Simulation summary

r²SCAN+SOC predicts that R8 Ge [R-3] has an electronic DOS in a window of about ±0.4 eV centered on the Fermi energy of 0.092 states/eV per atom.
PBEsol gives Fe4CoPt5 [P4/mmm] a magnetic moment of 1.51 μB/atom.
LAK gives the (110) surface of tetragonal Li₄NH (lithium nitride hydride) [I4₁/a] (8.5 Å film) an IP of 3.58 eV.
LDA gives I substituting for Se (site 2 of 3) in Mg2Hg2TeSe3 [R3m] (1 in 12) a calculated widest band gap in the vicinity of the Fermi level of 0.233 eV and a calculated HOMO-LUMO energy gap ΔEHL of 0.000 eV.
vdW-DF-cx predicts that the point defect Bᵢ⁰ in hexagonal ordered W₀.₂₅Mo₀.₇₅N [P6̄m2] (32-atom cell, from the pure elements) (remark: doubtful: it includes the strain energy of another functional's geometry) has a defect formation energy of 5.05 eV.
PBEsol0 gives a neutral Cl vacancy in vacancy-ordered double perovskite Rb2TeCl6 [Fm-3m] (36-atom cell) a calculated HOMO-LUMO energy gap ΔEHL of 2.396 eV, a total magnetic moment per cell of 1 μB and a highest spin moment of any atom of 0.395 μB.
RPBE+D3 predicts that monoclinic ordered In₀.₂₅Al₀.₇₅N [Cm] has a calculated widest band gap in the vicinity of the Fermi level of 2.318 eV and a calculated HOMO-LUMO energy gap ΔEHL of 2.318 eV.
LDA predicts that a sheet of monoclinic Bi₃SbSe₃Te₃ [Pm] (1 layer) (remark: doubtful) has an E_vac − E_CBM of 4.86 eV.
PBE gives the point defect V(P)⁰ (next to 3 Al and 1 Ga) in trigonal ordered Al₀.₅Ga₀.₅P [P3m1] (32-atom cell, from the pure elements) (remark: doubtful) a defect formation energy of 3.85 eV.
HSE06@PBE predicts that the (100) surface of tetragonal Zn₄Se₂TeS [I4̄2m] (8.5 Å film) has an E_vac − E_CBM of 3.77 eV.
HSE06 gives monoclinic ordered Ge₁.₅Si₁.₅N₄ [Pm] a calculated widest band gap in the vicinity of the Fermi level of 4.643 eV and a calculated HOMO-LUMO energy gap ΔEHL of 4.643 eV.
MACE-MPA-0 (machine-learned potential) predicts that monoclinic HfZrTi₄N₆ [C2/m] (remark: without LO-TO splitting) has an ω_max(Γ) of 561 cm⁻¹.
SevenNet-0 (machine-learned potential) gives monoclinic HfSnGe₂Si₄O₁₆ [C2] a Voigt–Reuss–Hill shear modulus of 22.34 GPa, a Hill-averaged Young's modulus of 43.02 GPa, a maximum phonon frequency at Γ (simulation cell) of 1067 cm⁻¹ and an energy relative to the composition-weighted average of SnGeSi₂O₈ and HfGeSi₂O₈ in their C2 forms of 0.178 meV/atom.
PBEsol gives orthorhombic CoNi₃Si₈ [Cmmm] a lattice parameter along the a axis of 7.568 angstrom, a lattice constant b of 10.70 angstrom and a unit cell dimension c of 3.790 angstrom.
PBEsol gives the point defect Au(Ni) (site 2 of 2) in orthorhombic dinickel silicide (12.5% Au) a lattice parameter along the a axis of 5.018 angstrom, a lattice constant b of 3.740 angstrom, a unit cell dimension c of 7.253 angstrom, an avg. dopant–NN distance (13 neighbors) of 2.654 angstrom and a relative change in mean atomic volume of 6.752 %.
LDA predicts that the (112̄0) surface of rhombohedral ScCdInO₄ [R3m] (5.1 Å film) has a mean nearest-neighbour distance of 2.019 angstrom, a vertical distance between the film's topmost and bottommost nuclei of 3.749 angstrom and a shortest interatomic contact of 1.871 angstrom.